When ordered Hf$_{0.5}$Ti$_{0.5}$Ag$_{5}$ [I4/mmm] is calculated with PBEsol, the incompressibility is 120 GPa.
We ran PBEsol on V$_{6}$Au [R$\bar{3}$] and found that its incompressibility is 199 GPa.
We ran MACE-MPA-0+D3(BJ) (machine-learned potential) on Ga$_{3}$Al$_{2}$As$_{3}$PSb [C2] and found that its incompressibility is 76 GPa.
When Nb$_{2}$PdSi$_{2}$ [P4/mbm] is calculated with PBEsol, the incompressibility is 204 GPa.
We ran EAM (force field) on Mg2Au2Ag3 [C2/m] and found that its incompressibility is 84 GPa.
When CdHg$_{2}$S$_{2}$Se [Cmc2$_{1}$] is calculated with PBEsol, the incompressibility is 57 GPa.
We ran PET-OMAD-S (machine-learned potential) on YZrN$_{2}$ [R$\bar{3}$m] and found that its incompressibility is 191 GPa.
We ran PBEsol on NbW$_{2}$Mo [F$\bar{4}$3m] and found that its incompressibility is 278 GPa.
We ran PET-OMat-S (machine-learned potential) on Fe$_{7}$Co [Fmmm] and found that its incompressibility is 60 GPa.
We ran r2SCAN on Si$_{4}$CSnGe$_{2}$ [Cm] and found that its incompressibility is 88 GPa.
We ran PET-OMAD-S+D3(BJ) (machine-learned potential) on Hg$_{3}$Te$_{2}$S [C2] and found that its incompressibility is 34 GPa.
When LaNbMnGe$_{2}$ [I$\bar{4}$m2] is calculated with PBEsol, the incompressibility is 97 GPa.